MgSc2HfO6 (space group R-3) was studied in r2SCAN meta-GGA (remark: doubtful), where its mean electron effective mass equals 3.00 m_e.
Within r2SCAN meta-GGA, cubic Ra2LaAsO6 (space group Fm-3m, no. 225) is found to have a mean electron effective mass of 0.59 m_e.